the reaction Al(CH3)* + H* → Al* + CH4* on Al/Sc-terminated Al3Sc(111) by RPBE//rev-vdW-DF2 (remark: this method puts whole depositions too far uphill) -> reaction energy (each species adsorbed separately) 0.21 eV
anatase TiO2 with 2 Ga for Ti and 2 interstitial H in 8 formula units, lowest arrangement found, stress-free, space group P21, the ideal anatase cell's axes a ≤ b, single domain at 0 K and fixed strain by r²SCAN+rVV10 with PBEsol's Born charges and ε∞ (remark: this method missed its lab check) -> mean static permittivity 35.9, static permittivity along a 44.7, static permittivity along b 44.7, static permittivity along c 18.2
gas-phase dissociative ionization e⁻ + NMe3 → CH2NMe2⁺ + H + 2 e⁻, parent molecule: trimethylamine by B2GP-PLYP-D3(BJ)//ωB97X-D3(BJ) (remark: this method's mean absolute error is over its lab check's limit) -> thermochemical threshold energy at 0 K 9.27 eV
two-atom system of uncharged Ar and Se in free space, most stable electronic state found, plus sign indicates excess positive charge on the Se side by scalar-relativistic r²SCAN -> dipole moment (3 Å apart) -0.50 D, dipole moment (3.25 Å apart) -0.30 D
t-Hf0.5Zr0.5O2 (space group P42/nmc) co-doped with 6.25% Y and 6.25% Sc on cation sites plus 3.12% compensating V_O per O site, unstressed, disorder represented by a single Hf14Zr14Y2Sc2O62 quasirandom cell by DFT (LDA) (remark: not checked against measurements) -> mean optical permittivity 5.28
elementary step CH3CNCH* + O* → CH2CNCH* + OH* on Ir(111) by RPBE//rev-vdW-DF2 (remark: not checked against measurements) -> reaction energy (each species adsorbed separately) 0.31 eV
an O vacancy in amorphous In-Ga-Zn oxide (In:Ga:Zn = 4:2:3), mean over sites by DD-PBE0 + transition-state theory with r²SCAN prefactors (remark: a learned potential made the glass; not checked against measurements; in r2SCAN it would probably ionise first at most sites; a larger cell would probably lower r2SCAN's barrier at most sites) -> log10 of the lowest-barrier hop's rate per second (charge 0, the vacancy moves, at 100 °C) -10.3, log10 of the lowest-barrier hop's rate per second (charge 0, the vacancy moves, at 250 °C) -3.3, log10 of the lowest-barrier hop's rate per second (charge 0, the vacancy moves, at 400 °C) 0.5
fluorinated monoclinic HfO2(-111), with 18.3 F per nm², one impact of a neutral 50 eV Ar atom, incident along the normal, on a line that passes 1.14 Å from F 1.0 Å above the top and 1.30 Å from Hf 0.5 Å below the top, slab at 0 K, depths below the host's highest atom, negative above it by r²SCAN molecular dynamics (remark: one trajectory, not a mean) -> kinetic energy of the slab (at 0.6 fs) 0.00 eV, kinetic energy of the slab (at 4.6 fs) 0.00 eV, kinetic energy of the slab (at 8.7 fs) 0.01 eV, kinetic energy of the slab (at 12.9 fs) 0.52 eV, kinetic energy of the slab (at 17.4 fs) 5.47 eV, kinetic energy of the slab (at 22.4 fs) 9.82 eV
gas-phase reaction V(NEtMe)4 → V(NEtMe)3 + NEtMe by ωB97M-V//PBE0-D3(BJ) (remark: not checked against measurements) -> bond dissociation enthalpy at 298 K 269.0 kJ/mol, Gibbs energy of reaction at 298 K and 1 bar 207 kJ/mol, Gibbs energy of reaction at 500 K and 1 bar 165 kJ/mol, Gibbs energy of reaction at 700 K and 1 bar 123 kJ/mol
gaseous HfCp2(NH2)2, name: diamidobis(cyclopentadienyl)hafnium by r²SCAN-D4//ωB97X-D3(BJ) (remark: not checked against measurements) -> vertical ionization energy 7.02 eV, adiabatic ionization energy 6.93 eV
β-Si3N4 (P63/m), C on Si's site, in its lowest form at each charge by DFT-HSE06 (remark: the supercell may bias an open shell's anisotropy; not checked against measurements) -> transition level above the valence band top at a hydrostatic volume change of -1.5% (+1/0) 0.257 eV, transition level above the valence band top at a hydrostatic volume change of +1.5% (+1/0) 0.575 eV, transition level above the valence band top at +2% biaxial strain in the (001) plane (+1/0) 1.136 eV, transition level above the valence band top at -1% strain under uniaxial stress along [100] in the most favourable orientation (+1/0) 0.389 eV, transition level above the valence band top at +1% strain under uniaxial stress along [100] in the most favourable orientation (+1/0) 0.557 eV
gaseous BF(OH)⁻, singlet, anion of: fluoro(hydroxo)boron by ωB97X-D3(BJ) -> Hirshfeld charge on the B atom -0.45 e, Hirshfeld charge on the F atom -0.28 e, Hirshfeld charge on the hydroxo ligand -0.28 e